aqueous cleavage of the Ge-Ge bond of Ge(OGeH3)3-GeH3 (a cluster model of germanium under its native oxide) by OH⁻, 3 further explicit waters, etchant at 1 mol/L, associative path by ωB97M-V/C-PCM//B3LYP-D4 (remark: this method missed its lab check) → Gibbs free energy of the reactant complex relative to the separated reactants at 25 °C 38.9 kJ mol⁻¹, Gibbs free energy change at 25 °C from the separated reactants to transition state 1 (Ge-O bond-forming step) 47.4 kJ mol⁻¹, ΔG for forming the first intermediate, an adduct, from the separate reactants at 25 °C 3.5 kJ mol⁻¹, ΔG‡ of TS2 (Ge–Ge scission, 25 °C) measured from the separated reactants 60.8 kJ mol⁻¹, G(INT2) − G(separated reactants) at 25 °C (bond broken, new group on the center) 50.2 kJ mol⁻¹, relative Gibbs energy of the third transition state (hydrogen transfer, 25 °C, separated reactants = 0) 68.3 kJ mol⁻¹
aqueous cleavage of the Si-O bond of Si(CH3)2-O in the ring Si(CH3)2O(SiH2O)2 (a cluster model of a low-k organosilicate) by OH⁻, 3 further explicit waters, etchant at 1 mol/L, associative path by PBE0-D3(BJ)/SMD//B3LYP-D4 (remark: this method missed its lab check) → Gibbs free energy of the reactant complex relative to the separated reactants at 25 °C 36.5 kJ mol⁻¹, Gibbs free energy change at 25 °C from the separated reactants to transition state 1 (Si-O bond-forming step) 64.7 kJ mol⁻¹, ΔGIM relative to the sum of the isolated reactants (adduct intermediate, T = 25 °C) 49.4 kJ mol⁻¹, ΔG‡(TS2) with respect to the separated reactants for Si–O bond scission at 25 °C 53.6 kJ mol⁻¹, free energy of the product complex with respect to the isolated reactants at 25 °C -20.8 kJ mol⁻¹
the aqueous cleavage of the Si-O bond of Si(OH)2F-OSi(OH)3 (a cluster model of SiO2) by F⁻, 3 further explicit waters, etchant at 1 mol/L, associative path by LC-ωPBE-D3(BJ)/SMD//B3LYP-D4 (remark: this method missed its lab check) → Gibbs free energy of the reactant complex relative to the separated reactants at 25 °C -3.9 kJ mol⁻¹, Gibbs free energy change at 25 °C from the separated reactants to transition state 1 (Si-F bond-forming step) 18.3 kJ mol⁻¹, ΔGIM relative to the sum of the isolated reactants (adduct intermediate, T = 25 °C) -4.2 kJ mol⁻¹, ΔG‡(TS2) with respect to the separated reactants for Si–O bond scission at 25 °C 62.9 kJ mol⁻¹, free energy of the product complex with respect to the isolated reactants at 25 °C 8.6 kJ mol⁻¹
aqueous-phase hydrolysis of the Si–O linkage in Si(CH3)3-OSiH3, a cluster mimicking a low-dielectric-constant organosilicate, with the assistance of H3PO4, 3 further explicit waters, etchant at 1 mol/L, direct path with no adduct by ωB97M-V/C-PCM//B3LYP-D4 (remark: this method missed its lab check) → Gibbs free energy of the reactant complex relative to the separated reactants at 25 °C 24.7 kJ mol⁻¹, G(TS) − G(separated reactants) at 25 °C for forming Si-O, breaking Si-O and transferring 2 H 110.5 kJ mol⁻¹, free energy of the product complex with respect to the isolated reactants at 25 °C 31.3 kJ mol⁻¹
the aqueous cleavage of the B-O bond of B(OH)F-OSi(OH)3 (a cluster model of borosilicate glass) by F⁻, 3 further explicit waters, etchant at 1 mol/L, associative path by r2SCAN-D4/SMD//B3LYP-D4 (remark: this method missed its lab check) → Gibbs free energy of the reactant complex relative to the separated reactants at 25 °C -15.1 kJ mol⁻¹, Gibbs free energy change at 25 °C from the separated reactants to transition state 1 (B-F bond-forming step) 2.4 kJ mol⁻¹, ΔGIM relative to the sum of the isolated reactants (adduct intermediate, T = 25 °C) -37.0 kJ mol⁻¹, free energy of the product complex with respect to the isolated reactants at 25 °C -30.3 kJ mol⁻¹
the aqueous cleavage of the Si-H bond of SiHF2-H by HF2⁻, 3 further explicit waters, etchant at 1 mol/L, associative path by ωB97M-V/C-PCM//B3LYP-D4 (remark: this method missed its lab check) → Gibbs free energy of the reactant complex relative to the separated reactants at 25 °C 27.3 kJ mol⁻¹, ΔG for forming the first intermediate, an adduct, from the separate reactants at 25 °C -4.3 kJ mol⁻¹, G(INT2, adduct) − G(separated reactants) at 25 °C 32.6 kJ mol⁻¹, Gibbs energy of the third transition state relative to the separated reactants (Si-H breaks and H transfer, 25 °C) 37.3 kJ/mol, free energy of the product complex with respect to the isolated reactants at 25 °C -119.2 kJ mol⁻¹
Si–H bond-breaking reaction of SiHF2-H with water in the aqueous phase, 3 further explicit waters, in pure water, associative path by ωB97M-V/C-PCM//B3LYP-D4 (remark: this method missed its lab check) → Gibbs free energy of the reactant complex relative to the separated reactants at 25 °C 23.5 kJ mol⁻¹, Gibbs energy of activation for TS1 measured from the separated reactants (Si-O formation and H transfer, 25 °C) 56.8 kJ mol⁻¹, G(TS2) − G(separated reactants) for the Si–H bond-breaking and H-transfer step at 25 °C 75.6 kJ mol⁻¹, free energy of the product complex with respect to the isolated reactants at 25 °C -84.2 kJ mol⁻¹
the aqueous cleavage of the Si-Cl bond of SiCl(OH)2-Cl by OH⁻, 3 further explicit waters, etchant at 1 mol/L, direct path with no adduct by DLPNO-CCSD(T)/CBS//B3LYP-D4 plus ωB97M-V/SMD solvation (remark: this method missed its lab check) → Gibbs free energy of the reactant complex relative to the separated reactants at 25 °C -42.1 kJ mol⁻¹, ΔG‡ relative to separated reactants (Si–O forming, Si–Cl breaking, 3 H transfers, 25 °C) 9.4 kJ mol⁻¹, free energy of the product complex with respect to the isolated reactants at 25 °C -130.4 kJ mol⁻¹
reaction in which aqueous peracetic acid oxidizes the silicon–hydrogen bond of the Si(GeH3)3-H cluster model for SiGe, 3 further explicit waters, etchant at 1 mol/L, one-step oxidation by ωB97M-V/SMD//B3LYP-D4 (remark: this method missed its lab check) → Gibbs free energy of the reactant complex relative to the separated reactants at 25 °C 19.4 kJ mol⁻¹, free energy of the product complex with respect to the isolated reactants at 25 °C -384.9 kJ mol⁻¹
Ta–O bond-breaking reaction of the Ta2O5 model cluster TaO(OH)2-OTaO(OH)2 with AcOH in water, 3 further explicit waters, etchant at 1 mol/L, a path on which the metal first binds the new group by ωB97M-V/SMD//B3LYP-D4 (remark: this method missed its lab check; includes the metal's uptake of water; the metal may hold too few waters; forms with a further bridge, which can be much lower, were left out) → Gibbs free energy of the reactant complex relative to the separated reactants at 25 °C -62.6 kJ mol⁻¹, Gibbs free energy change at 25 °C from the separated reactants to transition state 1 (Ta-O bond-forming step) -60.2 kJ mol⁻¹, Gibbs energy change at 25 °C from the separated reactants to the first intermediate (bond uncleaved, metal bearing a new group other than water) -105.2 kJ mol⁻¹, free energy of the hydrogen-transfer transition state TS2 with respect to the isolated reactants at 25 °C -90.0 kJ mol⁻¹, Gibbs energy of the 2nd intermediate with respect to the infinitely separated reactants at 25 °C (bond retained, new group other than water coordinated to the metal) -92.4 kJ mol⁻¹, relative Gibbs energy of TS3 (Ta-O scission, 25 °C, separated reactants = 0) -28.4 kJ mol⁻¹
the aqueous cleavage of the Si-N bond of Si(OSiH3)3-NHSiH3 (a cluster model of silicon oxynitride) by H3PO4, 3 further explicit waters, etchant at 1 mol/L, associative path by r2SCAN-D4/SMD//B3LYP-D4 (remark: this method missed its lab check) → Gibbs free energy of the reactant complex relative to the separated reactants at 25 °C 24.3 kJ mol⁻¹, Gibbs free energy change at 25 °C from the separated reactants to transition state 1 (Si-O bond-forming step) 57.1 kJ mol⁻¹, ΔGIM relative to the sum of the isolated reactants (adduct intermediate, T = 25 °C) 15.9 kJ mol⁻¹, ΔG‡(TS2) with respect to the separated reactants for Si–N bond scission at 25 °C 20.8 kJ mol⁻¹, free energy of the product complex with respect to the isolated reactants at 25 °C -21.4 kJ mol⁻¹
the aqueous cleavage of the Si-P bond of SiH2(OH)-PH2 (a cluster model of phosphorus-doped silicon) by F⁻, 3 further explicit waters, etchant at 1 mol/L, associative path by LC-ωPBE-D3(BJ)/SMD//B3LYP-D4 (remark: this method missed its lab check) → Gibbs free energy of the reactant complex relative to the separated reactants at 25 °C 24.7 kJ mol⁻¹, Gibbs free energy change at 25 °C from the separated reactants to transition state 1 (Si-F bond-forming step) 47.5 kJ mol⁻¹, ΔG for forming the first intermediate, an adduct, from the separate reactants at 25 °C 34.5 kJ mol⁻¹, ΔG‡(TS2) with respect to the separated reactants for Si–P bond scission at 25 °C 57.2 kJ mol⁻¹, G(INT2) − G(separated reactants) at 25 °C (bond broken, new group on the center) 44.8 kJ mol⁻¹, relative Gibbs energy of the third transition state (hydrogen transfer, 25 °C, separated reactants = 0) 43.8 kJ mol⁻¹